Calculated properties

BaCoP2O7 (P-1, #2), N_O (site 2 of 7), 7.14% N by r2SCAN+rVV10 => cell spin magnetic moment 7 Bohr magnetons, highest spin moment of any atom 2.775 Bohr magnetons
CsNaPbF6 (P312, #149), V_F^0, 27-atom cell by DFT (PBEsol) => cell spin magnetic moment 1 Bohr magnetons, highest spin moment of any atom 0.165 Bohr magnetons
SrGaF5 (C2/c), S substituting for F (site 3 of 3), 1 in 20 by DFT (PBEsol) => cell spin magnetic moment 1 Bohr magnetons, highest spin moment of any atom 0.603 Bohr magnetons
Ga6As5Sb (Pmm2), neutral As vacancy (site 2 of 3), 24-atom cell by r2SCAN meta-GGA (remark: doubtful: the moment doesn't fit the electron count, so bands are partly filled on this k-mesh) => cell spin magnetic moment 0.889 Bohr magnetons, highest spin moment of any atom 0.106 Bohr magnetons